DFT results

When Be4Te3S [Pm] is calculated with MACE-MPA-0+D3(BJ) (machine-learned potential), the bulk modulus B is 35 GPa. We ran PBEsol on orthorhombic YInO3 (yttrium indium oxide) [No. 33] and found that its bulk modulus B is 149 GPa. When monoclinic Ag2I4InNa [No. 10] is calculated with PBEsol, the bulk modulus B is 28 GPa. When orthorhombic Mo2NbNi3Ti6 [No. 65] is calculated with PET-OMat-S (machine-learned potential), the bulk modulus B is 150 GPa. When trigonal C4Si2Ta3Ti3 [No. 156] is calculated with PET-OMAD-S (machine-learned potential), the bulk modulus B is 204 GPa. We ran PBEsol on trigonal Rb2HfCl6 (rubidium hafnium chloride) [No. 164] and found that its bulk modulus B is 13 GPa. We ran BLYP on cubic Al2CaLa [No. 225] and found that its bulk modulus B is 38 GPa. We ran SevenNet-l3i5 (machine-learned potential) on trigonal BaMg2O3 [No. 164] and found that its bulk modulus B is 95 GPa. When monoclinic Bi2S3SbSc6 [No. 12] is calculated with PBEsol, the bulk modulus B is 85 GPa. We ran r²SCAN on tetragonal Cd2MgSn [No. 123] and found that its bulk modulus B is 53 GPa. We ran BEEF-vdW on trigonal Ba2H2Se [No. 164] and found that its bulk modulus B is 29 GPa. When orthorhombic Al2IrRu2Ti [No. 65] is calculated with PET-OMAD-S (machine-learned potential), the bulk modulus B is 214 GPa. When CaPbO3 [C2/m] is calculated with PBEsol, the bulk modulus B is 96 GPa. We ran r²SCAN on tetragonal AlCu2Pt [No. 123] and found that its bulk modulus B is 182 GPa. We ran PBEsol on hexagonal NbTi5 [No. 191] and found that its bulk modulus B is 129 GPa. We ran HSE06 on monoclinic InO4W [No. 14] and found that its bulk modulus B is 203 GPa.